Calculated properties

According to WC, K3BrI2 (space group P-3m1) has a mean electron effective mass of 0.35 electron masses. In experiments on CdS (P63mc), the electron mass is 0.21 m_e (average weighted mass). At the rSCAN level, wurtzite CdS (space group P63mc) shows a mean electron effective mass of 0.16 electron masses. At the PBEsol level, ordered In0.8Al0.2N (space group C2/m, no. 12) ((001) biaxial strain, ε = +2%) shows a mean electron effective mass of 0.09 electron masses. At the PBEsol level, Hf3Ge3N8 (space group P-6) shows a mean electron effective mass of 0.33 electron masses. According to r2SCAN, tribarium tungstate (Ba3WO6) (space group R-3, no. 148) (+1.6% biaxial strain parallel to (0001), zero out-of-plane strain) has a mean electron effective mass of 1.03 electron masses. According to r²SCAN+rVV10, SrCaHfZrO6 (space group F-43m, no. 216) (at p = 3 GPa) has a mean electron effective mass of 0.51 electron masses. According to r2SCAN, potassium hexabromoselenate(IV) (K2SeBr6) (space group Fm-3m, no. 225) (uniaxial strain ∥ [111]: -1%) (remark: doubtful) has a mean electron effective mass of 0.36 electron masses. At the r2SCAN level, a two-dimensional structure of ZrPtS2Se2 (+0.8% in-plane biaxial strain) (remark: doubtful: the k-points may have missed a band edge, or a crossing of bands) shows a mean electron effective mass of 0.43 electron masses. At the PBE+U level, Sr2HfZrO6 (space group P4/m, no. 83) shows a mean electron effective mass of 0.51 electron masses. According to PBE+D3, Ge3SiO8 (space group R-3) (-0.8% uniaxial strain along [1-100]) has a mean electron effective mass of 0.20 electron masses. According to mBJ, Li2TaNbO6 (space group Fm-3m, no. 225) (at p = 7.5 GPa) (remark: doubtful) has a mean electron effective mass of 0.52 electron masses. According to PBEsol, a sheet of In2GaAlSe6 has a mean electron effective mass of 0.31 electron masses.